Calculated properties

cubic zinc sulphide, chromium at an interstitial site (Cr_i), with the pure elements as reservoirs by r2SCAN with HSE06 band edges (remark: a lower state may be missing; not checked against measurements) => formation energy with the Fermi level at midgap 1.96 eV, favoured charge state with the Fermi energy at the middle of the band gap 1 e
ordered Mg0.75Cd0.25Te [P-43m, no. 215], substitutional phosphorus impurity at the magnesium site (P_Mg), an ordered alloy, with the pure elements as reservoirs by rev-vdW-DF2 with HSE06 band edges (remark: not checked against measurements) => formation energy with the Fermi level at midgap 3.59 eV, favoured charge state with the Fermi energy at the middle of the band gap 1 e
InAlP2 [P-4m2], Te on P's site, with the pure elements as reservoirs by HSE (remark: not checked against measurements) => formation energy with the Fermi level at midgap 0.47 eV, favoured charge state with the Fermi energy at the middle of the band gap 1 e, E_form at the VBM (q = +1) -0.67 eV
zinc-blende CdTe [F-43m], Ta on Cd's site, with the pure elements as reservoirs by rev-vdW-DF2 with HSE06 band edges (remark: not checked against measurements) => formation energy with the Fermi level at midgap 2.63 eV, favoured charge state with the Fermi energy at the middle of the band gap 1 e
h-boron nitride, copper at an interstitial site (Cu_i), with the pure elements as reservoirs by HSE (remark: a lower state may be missing; not checked against measurements) => formation energy with the Fermi level at midgap 3.12 eV, favoured charge state with the Fermi energy at the middle of the band gap 1 e, E_form at the VBM (q = +1) 0.36 eV, E_form at the VBM (q = 0) 4.73 eV, E_form at the VBM (q = -1) 9.28 eV
InAl3As4 [P-43m], Cd on Al's site, an ordered alloy, with the pure elements as reservoirs by HSE (remark: not checked against measurements) => formation energy with the Fermi level at midgap 1.07 eV, favoured charge state with the Fermi energy at the middle of the band gap -1 e, E_form at the VBM (q = 0) 1.84 eV, E_form at the VBM (q = -1) 2.15 eV
ordered In0.25Al0.75P [P-43m, no. 215], substitutional cobalt impurity at the indium site (Co_In), an ordered alloy, with the pure elements as reservoirs by r2SCAN with HSE06 band edges (remark: not checked against measurements) => formation energy with the Fermi level at midgap 1.26 eV, favoured charge state with the Fermi energy at the middle of the band gap -1 e
Zn2SnO4 [P4122], Pt on Sn's site, with the pure elements as reservoirs by HSE (remark: a hybrid suits this metal reservoir poorly; not checked against measurements) => formation energy with the Fermi level at midgap 3.21 eV, favoured charge state with the Fermi energy at the middle of the band gap 0.00 e, E_form at the VBM (q = +1) 2.58 eV, E_form at the VBM (q = 0) 3.21 eV